Calculations on PtYZn (I4mm) (shear strain of +2.25% between the [001] and [100] directions) with LDA yield a density of states within about 0.2 eV of the Fermi energy of 0.454 states/eV per atom and an average electron speed at the Fermi level of 5.229 10⁵ m/s.
Calculations on Ag2As2S3Se2Te (Cm) with PBE yield a density of states within about 0.2 eV of the Fermi energy of 0.308 states/eV per atom.
Calculations on CoCuTi2 (P4/mmm) ((100) in-plane biaxial strain of -0.5%) with PBEsol yield a density of states within about 0.2 eV of the Fermi energy of 1.284 states/eV per atom, an average electron speed at the Fermi level of 2.437 10⁵ m/s, a spin polarization near the Fermi level of -0.64 %, a strain-induced change in total energy of 0.214 meV per atom and a mean biaxial stress (tension positive) of -0.344 GPa.
Calculations on CuO (P6_3mc) with PBE yield a density of states within about 0.2 eV of the Fermi energy of 1.122 states/eV per atom and an average electron speed at the Fermi level of 2.275 10⁵ m/s.
With r2SCAN, we obtain for rock-salt CdTe (Fm-3m) a density of states within about 0.2 eV of the Fermi energy of 0.339 states/eV per atom and an average electron speed at the Fermi level of 5.176 10⁵ m/s.
Calculations on AlZn (R-3m) (in the unit cell of CdAl) with r2SCAN yield a density of states within about 0.2 eV of the Fermi energy of 0.360 states/eV per atom and an average electron speed at the Fermi level of 13.50 10⁵ m/s.
With r2SCAN, we obtain for L11 CuPt (in the unit cell of RhPt) a density of states within about 0.2 eV of the Fermi energy of 0.401 states/eV per atom and an average electron speed at the Fermi level of 7.989 10⁵ m/s.
With WC, we obtain for CHfN2Ti2 (P3m1) ((0001) in-plane biaxial strain of +2%) a density of states within about 0.2 eV of the Fermi energy of 0.367 states/eV per atom.